## HfF4 surface with (100) orientation, reaction Hf(THF)* + THF(g) → Hf(THF)2* at a top Hf atom (originally bonded to 6 F), 1.52 nm² cell
ωB97M-V//r2SCAN+rVV10 results
remark: not checked against measurements
reaction energy of the ligand's uptake: -1.12 eV

## 5-coordinated surface site of GaF3 (01-12), reaction GaH* + F* + H2(g) → GaH2* + HF(g) at a top Ga atom (originally bonded to 5 F), 2.01 nm² cell
rev-vdW-DF2//r2SCAN+rVV10 results
remark: not checked against measurements; a state may be metastable
reaction energy of the ligand's uptake: 1.19 eV

## amorphous AlF3, reaction Al(py)* + pyridine(g) → Al(py)2* (py = pyridine) at a top Al atom (originally bonded to 5 F), 1.39 nm² cell
HSE06-D3(BJ)//r2SCAN+rVV10 results
remark: not checked against measurements; a state may be metastable; one site of one small amorphous model
reaction energy of the ligand's uptake: -1.64 eV

## fluorinated monoclinic ZrO2(-111), with 18.0 F per nm², reaction Zr(OCH3)2* + F* + CH3OH(g) → Zr(OCH3)3* + HF(g) at a top Zr atom (originally bonded to 6 F; already out on the surface, 6.4 Å from its lattice site), in a rebuilt form of the surface, 1.33 nm² cell
r2SCAN+rVV10 results
remark: not checked against measurements; includes a rearrangement of the surface; the surface has many rebuilt forms, and lower ones may exist; the surface is metastable, as it has a lower form
reaction energy of the ligand's uptake: 0.26 eV

## amorphous ZrF4, reaction Zr(C2H5)3* + F* + C2H6(g) → Zr(C2H5)4* + HF(g) at a top Zr atom (originally bonded to 6 F), 1.39 nm² cell
RPBE//r2SCAN+rVV10 results
remark: not checked against measurements; one site of one small amorphous model
reaction energy of the ligand's uptake: 3.34 eV